transition-state theory on HSE06-D3(BJ)//r2SCAN+rVV10 run on a-HfO2 (6.7 OH/nm²), tetrakis(dimethylamido)hafnium adsorbed on a full inhibitor layer of (dimethylamino)dimethyl(3,3,3-trifluoropropyl)silane (bound by SiMe2(C2H4CF3)(NMe2) + H* → SiC5H10F3* + C2H7N; 1.7 per nm²), surface cell area 1.19 nm², p = 10 Pa (remark: not checked against measurements; one patch of a glass that a learned potential made; with estimated vibrations) finished: log10 of the equilibrium site occupancy (fraction of sites) by the intact molecule at 250 °C, neglecting reactions = -8.0